r2SCAN+U predicts that PbFe6O10 in F23 has a site magnetic moment (max.) of 3.70 μ_B, a magnetic polarization J of 0.00 T and an energy advantage of parallel spin alignment over the best alternative arrangement of -256.1 meV per magnetic atom. r2SCAN meta-GGA predicts that Cu3 O4 Ta1 in P-62m has a ρ of 7.19 g/cc, an E_compound − E_competing phases of 333 meV/atom and a cohesive energy of 5.18 eV atom⁻¹.